According to B3LYP-D4/C-PCM, In–O bond cleavage in In(OH)F(H$_{2}$O)-OIn(OH)$_{2}$(H$_{2}$O) (a cluster model of In$_{2}$O$_{3}$) by H$_{2}$O$_{2}$ in aqueous solution with the reagent's O–O bond left intact (3 additional explicit waters, etchant concentration 1 mol/L, via initial coordination of the entering group to the metal) (remark: this method missed its lab check; the metal has fewer neighbors than in many solids, so may react far more easily than its film; the metal may hold too few waters; ωB97M-V's barriers on metals are below measured ones; forms with a further bridge, which can be much lower, were left out) has a Gibbs energy rise at 25 °C (between the two points that set ωB97M-V's barrier) of 47.3 kJ/mol.
At the B3LYP-D4/C-PCM level, the aqueous cleavage of the Si-N bond of Si(OSiH3)2(OH)-NHSiH3 (a cluster model of silicon oxynitride) by water (3 further explicit waters, in pure water, associative path) (remark: this method missed its lab check; ωB97M-V's Si-N barriers are far below those from measured etch rates) shows a Gibbs energy rise at 25 °C (between the two points that set ωB97M-V's barrier) of 89.4 kJ/mol.
At the B3LYP-D4/C-PCM level, splitting of Si(OH)F$_{2}$–CH$_{3}$ (a cluster mimicking low-k organosilica) at the Si–C bond by HF under aqueous conditions (explicit solvation by 3 further H2O, 1 mol dm⁻³ etchant, by an associative mechanism) (remark: this method missed its lab check) shows a Gibbs energy rise at 25 °C (between the two points that set ωB97M-V's barrier) of 160.7 kJ/mol.
At the B3LYP-D4/C-PCM level, the aqueous cleavage of the Si-H bond of Si(AsH2)(SiH3)(OH)-H (a cluster model of silicon with arsenic) by water (neat H₂O, associative path, 3 added explicit H₂O) (remark: this method missed its lab check) shows a Gibbs energy rise at 25 °C (between the two points that set ωB97M-V's barrier) of 107.3 kJ/mol.
According to B3LYP-D4/C-PCM, the hydrolytic breaking of the Si-Si bond by aqueous acid (H$_{3}$O⁺) in silicon modeled as the cluster Si(SiH$_{3}$)(OH)$_{2}$-SiH$_{3}$ (3 extra explicit H2O, [etchant] = 1 M, direct route, no adduct) (remark: this method missed its lab check; probably too high, as the hydronium must stay beside the bond) has a Gibbs energy rise at 25 °C (between the two points that set ωB97M-V's barrier) of 148.5 kJ/mol.
At the B3LYP-D4/C-PCM level, Si–O bond cleavage in SiF$_{3}$-OSi(OSiH$_{3}$)$_{3}$ (a cluster model of SiO$_{2}$) by F⁻ in aqueous solution (explicit solvation by 3 further H2O, 1 mol dm⁻³ etchant, by an associative mechanism) (remark: this method missed its lab check) shows a Gibbs energy rise at 25 °C (between the two points that set ωB97M-V's barrier) of 30.4 kJ/mol.
At the B3LYP-D4/C-PCM level, the reaction in which HO$_{2}$⁻ in water oxidizes the silicon–silicon bond of the Si model cluster Si(SiH$_{3}$)$_{2}$(OH)-SiH$_{3}$ (4 additional explicit water molecules, 1 M etchant, stepwise oxidation) (remark: this method missed its lab check) shows a Gibbs energy rise at 25 °C (between the two points that set ωB97M-V's barrier) of 44.0 kJ/mol.
According to B3LYP-D4/C-PCM, Ge-H bond oxidation by H$_{2}$O$_{2}$ in water (SiGe cluster model GeH$_{2}$(SiH$_{3}$)-H) (microsolvated by 3 additional waters, 1 mol/L etchant, concerted oxidation) (remark: this method missed its lab check; B3LYP-D4 and ωB97M-V disagree, so the saddle may be misplaced; ωB97M-V's barriers for Ge and SiGe are far above those from measured etch rates) has a Gibbs energy rise at 25 °C (between the two points that set ωB97M-V's barrier) of 121.4 kJ/mol.
At the B3LYP-D4/C-PCM level, the aqueous cleavage of the Si-Cl bond of Si(SiH3)3-Cl (a cluster model of silicon after a halogen's etch) by OH⁻ (3 further explicit waters, etchant at 1 mol/L, direct path with no adduct) (remark: this method missed its lab check; rough, as its top isn't a saddle) shows a Gibbs energy rise at 25 °C (between the two points that set ωB97M-V's barrier) of 47.4 kJ/mol.
At the B3LYP-D4/C-PCM level, the aqueous cleavage of the Si-F bond of Si(OSiH3)3-F (a cluster model of fluorinated SiO2) by water (3 further explicit waters, in pure water, associative path) (remark: this method missed its lab check) shows a Gibbs energy rise at 25 °C (between the two points that set ωB97M-V's barrier) of 76.1 kJ/mol.
According to B3LYP-D4/C-PCM, Ga-O bond breaking by HF(aq) plus H$_{3}$O⁺(aq) in Ga$_{2}$O$_{3}$ modeled as a Ga(OH)$_{2}$(H$_{2}$O)-OGa(OH)$_{2}$(H$_{2}$O) cluster (1 M pre-complexed etchant, +3 explicit H2O, new metal-ligand bond forms first) (remark: this method missed its lab check; the metal has fewer neighbors than in many solids, so may react far more easily than its film; the metal may hold too few waters; ωB97M-V's barriers on metals are below measured ones; forms with a further bridge, which can be much lower, were left out) has a Gibbs energy rise at 25 °C (between the two points that set ωB97M-V's barrier) of 43.7 kJ/mol.
According to B3LYP-D4/C-PCM, the aqueous cleavage of the Si-O bond of Si(NHSiH3)(OSiH3)(OH)-OSiH3 (a cluster model of silicon oxynitride) by H3PO4 (3 further explicit waters, etchant at 1 mol/L, associative path) (remark: this method missed its lab check) has a Gibbs energy rise at 25 °C (between the two points that set ωB97M-V's barrier) of 54.4 kJ/mol.
At the B3LYP-D4/C-PCM level, the aqueous cleavage of the Hf-O bond of Hf(OH)3-OTi(OH)3 (a cluster model of doped or mixed HfO2) by HCl (1 M pre-complexed etchant, +3 explicit H2O, new metal-ligand bond forms first) (remark: this method missed its lab check; the metal has fewer neighbors than in many solids, so may react far more easily than its film; the metal may hold too few waters; ωB97M-V's barriers on metals are below measured ones; forms with a further bridge, which can be much lower, were left out) shows a Gibbs energy rise at 25 °C (between the two points that set ωB97M-V's barrier) of 71.3 kJ/mol.
According to B3LYP-D4/C-PCM, the aqueous cleavage of the Si-Si bond of Si(OH)F2-SiH3 (a cluster model of silicon) by water (3 further explicit waters, in pure water, associative path) (remark: this method missed its lab check) has a Gibbs energy rise at 25 °C (between the two points that set ωB97M-V's barrier) of 106.6 kJ/mol.
At the B3LYP-D4/C-PCM level, aqueous-phase splitting of the Ga(OH)$_{2}$(H$_{2}$O)-OSn(OH)$_{3}$ cluster at its Ga-O linkage by HCl (model for IGZO, ITO and other In, Ga, Zn or Sn oxides) (1 M pre-complexed etchant, +3 explicit H2O, new metal-ligand bond forms first) (remark: this method missed its lab check; the vibrations don't confirm a saddle; the metal has fewer neighbors than in many solids, so may react far more easily than its film; the metal may hold too few waters; ωB97M-V's barriers on metals are below measured ones; forms with a further bridge, which can be much lower, were left out) shows a Gibbs energy rise at 25 °C (between the two points that set ωB97M-V's barrier) of 28.6 kJ/mol.
According to B3LYP-D4/C-PCM, the aqueous oxidation of the Ge-Sn bond of Ge(OH)3-SnH3 (a cluster model of GeSn) by HO2⁻ (3 further explicit waters, etchant at 1 mol/L, multistep oxidation) (remark: this method missed its lab check) has a Gibbs energy rise at 25 °C (between the two points that set ωB97M-V's barrier) of 49.2 kJ/mol.